Calculated properties

Within r2SCAN, monoclinic CuY$_6$Se$_3$S$_2$ (C2/m, monoclinic) is found to have a formation energy per atom of -1.84 eV/atom.
Within r2SCAN, rhombohedral Ti$_2$CuS$_4$ is found to have a formation energy per atom of -1.34 eV/atom.
monoclinic C$_5$H$_7$N$_3$S (P2$_1$/c, monoclinic) was studied in r2SCAN+rVV10, where its formation energy per atom equals -0.04 eV/atom.
Within r2SCAN+rVV10, hexagonal Y6MnTe2 (P-62m, no. 189) is found to have a formation energy per atom of -0.73 eV/atom.